Calculated properties

formula	symmetry	theory	remark	me* [m_e]
Cs2RbTlCl4	I4/mmm	TASK	-	0.79
Ba4Ge3O10	I4/mmm	SOGGA	-	0.27
Ba4AsBiO	I4mm	PBEsol	-	0.17
PbGe2SeTe2	P3m1	rVV10	-	0.21
LiAg3HfSe4	P-43m	PBEsol	-	0.24
Rb2CdF2Br2	I4/mmm	PBEsol	-	0.41
CdHg2ZnTe4	I-4	r2SCAN+D3(BJ)-ATM	-	0.04
BaSrCa2As2O	I4mm	MS2	-	0.25
SrZrSi2O7	C2	r2SCAN	-	2.57
Na2TlInCl4	P2/m	r2SCAN+rVV10	doubtful	0.62
CsVOBr3Cl	P1	r2SCAN	doubtful	3.91
Na6OTe2	P-3m1	r2SCAN+D3(BJ)-ATM	-	0.24
GaAl3SbAs3	P3m1	TASK	-	0.13
GeBi2Se4	R3m	r2SCAN+rVV10	doubtful: the gap is so narrow that the bands may be inverted	0.28
ordered Sc2Se1.75S1.25	C2	LDA	-	0.37
Sr2La2Ag2Se3S3	Cm	PBEsol+D3(BJ)	-	0.43